- Cd4GeSiO8 [P2/m]: PBEsol conduction-band effective mass 0.17 m_0
- TaNi2LaO6 [R3]: r2SCAN conduction-band effective mass 3.27 m_0
- C9H7N3OSe [P-1]: rVV10 (remark: doubtful) conduction-band effective mass 5.08 m_0
- V2TiSrO8 [P-3], with the lattice vectors of SrGeV2O8: PBEsol conduction-band effective mass 1.27 m_0